crystal, symmetry, functional, Au 5d orbital occupancy per atom, mean energy of the filled gold 5d states measured from the Fermi level [eV], Zn 3d orbital occupancy per atom, mean energy of the filled zinc 3d states measured from the Fermi level [eV], Al 3p orbital occupancy per atom, mean energy of the filled aluminum 3p states measured from the Fermi level [eV]
Au4Zn2AlSn, R-3m, r²SCAN, 9.7, -5.23, 10, -7.89, 2.7, -4.84